crystal, space group, method, incompressibility [GPa]
rhombohedral Hg7S2Se5, R3m, Stillinger-Weber (force field), 56